Simulation summary

crystal; symmetry; case; method; remark; result
LiYTe2; I41/amd; -; r2SCAN+D3(BJ)-ATM; -; directionally averaged hole effective mass (harmonic mean) 0.343 mₑ
ordered GaTe0.5Se0.5; R3m; -; DFT-LDA; -; directionally averaged hole effective mass (harmonic mean) 0.346 mₑ
AuK2I; Fm-3m; -; LDA (VWN); -; directionally averaged hole effective mass (harmonic mean) 0.601 mₑ
Y2AlGaW2O12; P-3; -; DFT (PBEsol); doubtful; directionally averaged hole effective mass (harmonic mean) 2.271 mₑ
Al2PbS4; I422; -; PBEsol+SOC; -; "directionally averaged hole effective mass (harmonic mean) 1.010 mₑ; Hill-averaged shear modulus GH 23.93 GPa; E_VRH 60.68 GPa; C11 62.49 GPa; C12 30.10 GPa"
ordered MgIn1.5Ga0.5O4; R-3m; -; r2SCAN+D4; -; directionally averaged hole effective mass (harmonic mean) 1.359 mₑ
MnCaSi2O6; R-3; -; DFT (r2SCAN); doubtful; directionally averaged hole effective mass (harmonic mean) 5.468 mₑ
ordered Cd0.5Hg0.25Zn0.25S; Pmm2; -; PBEsol+D3(BJ)+U; doubtful; directionally averaged hole effective mass (harmonic mean) 0.277 mₑ
HgAg2SiS2Se2; C2; -; DFT (r2SCAN); -; directionally averaged hole effective mass (harmonic mean) 0.963 mₑ
CsNa2Sb; Fm-3m; -; SCAN; -; directionally averaged hole effective mass (harmonic mean) 0.277 mₑ
SrSeS; Cmcm; -; GLLB-SC; -; directionally averaged hole effective mass (harmonic mean) 0.766 mₑ
BaMgSO; Cmcm; -; EV93; -; directionally averaged hole effective mass (harmonic mean) 0.892 mₑ
ZnAu2SiSe2Te2; C2; -; AM05; doubtful; directionally averaged hole effective mass (harmonic mean) 0.930 mₑ
ordered Ta0.25Nb0.75N; Cm; -; DFT (r2SCAN); doubtful; directionally averaged hole effective mass (harmonic mean) 0.190 mₑ
SnHfS4; I-4; -; DFT (r2SCAN); -; directionally averaged hole effective mass (harmonic mean) 1.238 mₑ
NbAlMg2O6; Fm-3m; -; hybrid DFT (HSE06); doubtful; directionally averaged hole effective mass (harmonic mean) 1.304 mₑ
ordered K2Si0.5Ge0.5As2; I222; -; rev-vdW-DF2; -; "directionally averaged hole effective mass (harmonic mean) 0.874 mₑ; Hill-averaged shear modulus GH 10.09 GPa; E_VRH 26.35 GPa; highest Gamma-point phonon wavenumber of the calculated cell 359.6 cm^-1; K2SiAs2–K2GeAs2 mixing energy (Ibam endmembers as reference) 0.771 meV per atom; ν (Hill average) 0.306"
Sr2ScTaO6; P4/mmm; -; DFT (r2SCAN); doubtful; directionally averaged hole effective mass (harmonic mean) 0.786 mₑ
Sr2Ge (distrontium germanide); Fm-3m; -; DFT (r2SCAN); -; directionally averaged hole effective mass (harmonic mean) 0.622 mₑ
Ag3AuTeSe; R3; -; HLE16; -; directionally averaged hole effective mass (harmonic mean) 1.269 mₑ
BaNaSb; P4/nmm; -; vdW-DF3-opt2; -; directionally averaged hole effective mass (harmonic mean) 0.270 mₑ
KAsTe2; R3m; -; PBEsol+D3(BJ); -; directionally averaged hole effective mass (harmonic mean) 0.723 mₑ
AlPO2S2; P1; -; EV93; -; directionally averaged hole effective mass (harmonic mean) 1.611 mₑ
B5P2As2Sb; R3m; -; TASK; -; directionally averaged hole effective mass (harmonic mean) 0.249 mₑ
MoNaLiO4; I-4; -; DFT (PBEsol); doubtful; directionally averaged hole effective mass (harmonic mean) 6.950 mₑ
Zn5Tl2S8; I-4m2; -; DFT (PBEsol); -; "directionally averaged hole effective mass (harmonic mean) 0.387 mₑ; Hill-averaged shear modulus GH 25.43 GPa; E_VRH 66.15 GPa; C11 97.76 GPa; C12 23.29 GPa"
cubic perovskite CsHgF3; Pm-3m; -3.6% biaxial strain in the (111) plane, other dimensions held; PBEsol+D3(BJ); doubtful; directionally averaged hole effective mass (harmonic mean) 0.724 mₑ
ordered ZnGePSb0.5As0.5; P1; -; DFT-LDA; -; directionally averaged hole effective mass (harmonic mean) 0.073 mₑ
ZnTiF6 (zinc hexafluorotitanate); Fm-3m; -; hybrid DFT (HSE06); doubtful; directionally averaged hole effective mass (harmonic mean) 1.122 mₑ
Y6TeS12; R-3; -; hybrid DFT (HSE06); doubtful; directionally averaged hole effective mass (harmonic mean) 2.477 mₑ
YCuOTe; P4/nmm; -; r2SCAN+D3(BJ)-ATM; doubtful; directionally averaged hole effective mass (harmonic mean) 0.467 mₑ
ordered AlP0.4As0.4Sb0.2; Imm2; -; MS-PBEl; doubtful; directionally averaged hole effective mass (harmonic mean) 0.415 mₑ